Within r2SCAN, MnMg7O8 [P4/mmm, No. 123] (+1% axial strain along [110] at fixed cross-section) is found to have a mean nearest-neighbour (NN) spacing of 2.098 Å, a minimum distance from O to its nearest neighbors of 2.046 Å and a maximum first-shell O–neighbour separation r_max of 2.189 Å.
Within LDA, NbTiVS6 [Cm, No. 8] is found to have a net magnetization of 0.0 μB per atom.